Calculated properties

hybrid DFT (HSE06) run on near-interfacial nitrogen vacancy in the Al2O3/GaN(0001) system, 4.1 Å into the GaN from interface 1, the Ga face, (0001), of GaN against Al2O3 (remark: one site in one model; shallow levels aren't counted) finished: preferred charge state in the p-type limit (Fermi level at the GaN VBM) = 3 e, stable defect charge state at EF = EC of GaN = -1 e
harmonic transition-state theory on rev-vdW-DF2 run on the reaction Ir(Cp)* + H* → Ir* + CpH* on Ir(100) (remark: this method missed its lab check on barriers; only an estimate, as no saddle converged) finished: log10 k_fwd (s⁻¹ per site, unit coverages) at 200 °C = -11.7, log10 k_fwd (s⁻¹ per site, unit coverages) at 300 °C = -7.5, log10 k_fwd (s⁻¹ per site, unit coverages) at 400 °C = -4.5, log10 of the reverse rate constant in s⁻¹ at 300 °C, per site at unit coverages = -0.5
r²SCAN+rVV10 run on initially unpassivated rhodium (111) surface with fluorine adsorbed to an areal density of 8.0 atoms/nm², 0.75 nm² cell (remark: from a provisional projection; r2SCAN+rVV10's magnetism here may be an artefact) finished: average back-bond ICOHP to Rh before surface modification (bonds that stay intact, surface Rh that receives 1 added F) = -1.27 eV, mean ICOHP of remaining rhodium–rhodium back bonds after the modification at surface Rh attached to 1 added F = -1.18 eV
DFT (r2SCAN) run on zinc-blende AlAs, pair made of substitutional oxygen on the arsenic site and interstitial hydrogen, charge +2, Cs symmetry, local vibrational mode: the 3rd highest of 7, a bend or wag of H across its bond to O finished: harmonic vibrational frequency = 573 1/cm, ω_harm (64-site cell, 1 k-point) = 565 1/cm, harmonic wavenumber after ¹⁶O → ¹⁸O isotopic substitution of the defect's oxygen = 568 1/cm
hybrid DFT (HSE06) run on monoclinic ZrO2 (space group P21/c), vanadium (V, which isn't a vacancy) on Zr's site, in its lowest form at each charge (remark: the supercell may bias an open shell's anisotropy; not checked against measurements) finished: lowest principal elastic dipole moment at charge 0 (positive sign: defect expands the lattice) = -12.4 eV, intermediate eigenvalue of the elastic dipole tensor in charge state 0 (positive for lattice expansion) = -5.9 eV, largest eigenvalue of the defect force-dipole tensor at charge 0 (positive when the defect expands the lattice) = -0.5 eV
r²SCAN on HSE06 geometries run on monoclinic HfO2 (space group P21/c, No. 14), pair made of substitutional aluminum on the hafnium site and substitutional niobium on the hafnium site, charge -1, spin 1/2, about C1 symmetry, nucleus: O with 1 Nb at 2.02 Å and 2 Hf at 2.08 to 2.12 Å, 2.02 Å from the atom with the most spin finished: ¹⁷O CQ = -1.28 MHz, net spin within the atom's Voronoi cell = 0.028 electrons
BEEF-vdW on rescaled rev-vdW-DF2 geometries run on outward diffusion of Si at the Ta(110) surface, 1.6 Si atoms/nm², from its most stable site 2.15 to 4.3 Å deep to that on the surface (remark: not checked against measurements; metastable, as a structure with a displaced host atom lies over 1 eV lower; the saddle leads to a state with a displaced host atom; not the effective barrier, as the route passes a lower minimum that would trap the atom) finished: transition-state energy relative to the initial state, excluding zero-point energy = 1.15 eV
r²SCAN molecular dynamics run on rearranged form of amorphous Al2O3 with F, one impact of a neutral 15 eV Ar atom, incident along the normal, aimed at a point 0.1 Å from the highest atom, which is F, on a line that passes 0.07 Å from F 1.3 Å above the top and 0.98 Å from Al at the top, slab at 0 K, depths below the host's highest atom, negative above it (remark: the total energy wasn't well conserved; one trajectory, not a mean; a learned potential made the glass) finished: kinetic energy of the target slab 1.3 fs into the simulation = 0.00 eV, kinetic energy of the target slab 8.9 fs into the simulation = 0.00 eV, kinetic energy of the target slab 16.7 fs into the simulation = 0.11 eV, kinetic energy of the target slab 24 fs into the simulation = 2.72 eV, kinetic energy of the target slab 28 fs into the simulation = 6.25 eV, kinetic energy of the target slab 63.1 fs into the simulation = 8.99 eV